DFT results

ScZrFe4 (F-43m), transition: Curie | r²SCAN linear response, Monte Carlo | T$_{C}$ (linear response): 1359 K
Fe5GeB2 (I4/mcm), transition: Curie | r²SCAN linear response, Monte Carlo | T$_{C}$ (linear response): 1262 K